Simulation summary

| Compound | Symmetry | Method | Result |
|---|---|---|---|
| Co2In2Ga | Immm | r2SCAN | unscreened free-carrier plasma energy ħω_p 5.62 eV; minimum Drude plasma frequency over polarization directions 4.61 eV; lowest-energy plasmon 13.84 eV; αs (opaque sample) 44 %; visible light transmittance of a 10 nm film 25 %; hyperbolic window width 0.00 eV |
| BaSrMgSe3 | Pnma | HSE06 | calculated minimum direct energy gap 3.03 eV; bandgap calculated with spin–orbit coupling (SOC) 2.92 eV; calculated minimum direct band gap with spin-orbit coupling 2.92 eV |
| LiCaBiCl6 | P-31c | r²SCAN+rVV10 shifted to the HSE06 gap | refractive index in the long-wavelength limit 1.91; ε∞ 3.65; optical constant n at 589 nm 1.97; Δn(λ → ∞) 0.038; Δn(589 nm) 0.040; V-number 24 |
| CaAuIn | P-62m | r2SCAN | DOS at EF with SOC 0.50 per eV per atom |
| Ca2CuGa7 | P-4m2 | r2SCAN | C_abs/V of a small sphere in water (400–700 nm) 10 μm²/μm³; C_abs/V of a small sphere in water (700–1350 nm) 5.5 μm²/μm³ |
| Ac2CoFeO6 | P4/mmm | r²SCAN+U | EFG tensor eigenvalue Vzz for Co 4.06 ×10²¹ V/m²; (Vxx − Vyy)/Vzz at the Co site 0.76; modulus of the cobalt nuclear quadrupole coupling e²Qq/h 41.3 MHz; highest Co NQR frequency 8.29 MHz; EFG tensor eigenvalue Vzz for Fe -2.38 ×10²¹ V/m²; (Vxx − Vyy)/Vzz at the Fe site 0.01 |
| CdGa4As4S | R3m | r2SCAN | E(VB) − E(VB−1) 0.00 eV |
| La3Pd5 | Cmcm | r2SCAN | free-carrier plasma frequency 2.82 eV; rms electron group velocity at EF 3.86 ×10⁵ m/s; ρ0 × λ 25.4 ×10⁻¹⁶ Ω m²; ωp,min 2.75 eV; maximum plasma frequency 2.86 eV; ρλ product along the best axis 24.5 ×10⁻¹⁶ Ω m² |